Computed values

crystal	symmetry	system	functional	result
ScPS4	P-1, triclinic	(010) surface, S termination above S and P	r2SCAN+rVV10	surface energy σ 0.19 J m-2
ZrGeSb	P4/nmm, tetragonal	(100) surface, ZrGeSb termination above ZrGeSb	DFT-r2SCAN	mean in-plane tensile surface stress 1.2 N/m
InGaN2	Pmc21, orthorhombic	N_In, in equilibrium with the phases into which the crystal would decompose	r2SCAN with HSE06 band edges	defect formation energy of the +2 charge state for EF at the valence band edge 4.52 eV; defect formation energy of the +1 charge state for EF at the valence band edge 5.59 eV; defect formation energy of the 0 charge state for EF at the valence band edge 6.17 eV; defect formation energy of the -1 charge state for EF at the valence band edge 7.95 eV
SrCaSn2O6	Pmn21, orthorhombic	(100) surface, 2 O termination above 2 Sn, from the bulk band edges	DFT-HSE06	electron affinity χ 3.29 eV
Ag0.75Cu1.25ZnSiS4	Pc, monoclinic	chemically disordered alloy	DFT-r2SCAN	ΔEf -0.64 eV per atom
α-Ga4GeO8	-	-	r2SCAN with HSE06 band edges	Fermi-level limit for hole doping measured upward from the top of the valence band 2.17 eV; n-type Fermi-level limit below the conduction band edge 0.37 eV
La4Si2O7Se3	I41/amd, tetragonal	V_Se⁰, site 4a at 0 0.75 0.12, Se-rich	DFT-r2SCAN	E_f (unrelaxed) 4.48 eV; variation of the total magnetic moment 0.0 μB
InCr5Se8	Cm, monoclinic	(40-1) surface, 2 Se termination above Cr and CrSe	DFT-r2SCAN	vacuum work function 5.25 eV